{"formula": "TlAg₂MoCl₆", "sg": "R-3, #148", "xc": "r2SCAN+U+rVV10", "magnitude of the Mo spin magnetic moment with spin-orbit coupling [μ_B]": 2.16}
{"formula": "K₄NpPu₃O₁₂", "sg": "C2/m, #12", "xc": "r2SCAN+U", "magnitude of the Np spin magnetic moment with spin-orbit coupling [μ_B]": 0.98}
{"formula": "Fr2EuCl4", "sg": "I4/mmm", "xc": "r2SCAN+rVV10", "magnitude of the Eu spin magnetic moment with spin-orbit coupling [μ_B]": 6.80, "net spin magnetic moment including spin–orbit interaction [μB per formula unit]": 6.98}
{"formula": "Cs₃Y₃USe₈", "sg": "R-3m, #166", "xc": "r2SCAN+rVV10", "magnitude of the U spin magnetic moment with spin-orbit coupling [μ_B]": 1.84, "net spin magnetic moment including spin–orbit interaction [μB per formula unit]": 1.89}